Computed values

tin(II) selenide, two-dimensional structure by WC → valence band maximum below the vacuum level 4.3 eV
Bi2InSbTe6, two-dimensional structure, both in-plane lattice constants changed by +0.5% by PW91 (remark: doubtful) → valence band maximum below the vacuum level 5.3 eV
calcium iodide, two-dimensional structure by DFT (PBEsol) → valence band maximum below the vacuum level 6.7 eV
Sn2PtS2Se4, sheet by HSE06@PBE → valence band maximum below the vacuum level 6.2 eV